Calculated properties

crystal; symmetry; case; functional; remark; result
orthorhombic BeBr2; Ibam; B_Be center, 25% B substitution; RPBE+D3; -; "net spin moment of the cell 1 μB; largest spin moment on one atom 0.153 μB"
(010)-oriented monoclinic Hf2ZrWC4 surface; C2/m; film 4.8 angstroms in thickness; PBEsol; -; surface energy 3.52 J/m²
Si8GeC5Sn2; P3m1; -; LDA; doubtful: it includes the strain energy of another functional's geometry; formation energy 0.58 eV per atom
(110)-oriented orthorhombic V3GeN surface; Cmcm; film 8.6 angstroms in thickness; r2SCAN; -; density of states within about 0.2 eV of the Fermi level 0.786 states/eV per atom